{"formula": "SrSbTe2", "sg": "P4/nmm", "xc": "a learned potential, which relaxed it where DFT didn't", "volume from machine-learning force field relaxation without DFT refinement [Å³ per atom]": 33.76, "ML-potential formation energy at its own relaxed geometry [eV/atom]": -0.920, "energy above the convex hull after relaxation with a machine-learned potential alone [meV/atom]": 144}
{"formula": "LaPt6B3", "sg": "P-6m2", "xc": "a learned potential, which relaxed it where DFT didn't", "volume from machine-learning force field relaxation without DFT refinement [Å³ per atom]": 15.63, "ML-potential formation energy at its own relaxed geometry [eV/atom]": -0.482, "energy above the convex hull after relaxation with a machine-learned potential alone [meV/atom]": 80}
{"formula": "IrLuC", "sg": "P42/mmc", "xc": "a learned potential, which relaxed it where DFT didn't", "volume from machine-learning force field relaxation without DFT refinement [Å³ per atom]": 15.36, "ML-potential formation energy at its own relaxed geometry [eV/atom]": -0.530, "energy above the convex hull after relaxation with a machine-learned potential alone [meV/atom]": 109}
{"formula": "LiSiPS", "sg": "Pnma", "xc": "a learned potential, which relaxed it where DFT didn't", "volume from machine-learning force field relaxation without DFT refinement [Å³ per atom]": 19.14, "ML-potential formation energy at its own relaxed geometry [eV/atom]": -0.793, "energy above the convex hull after relaxation with a machine-learned potential alone [meV/atom]": 60}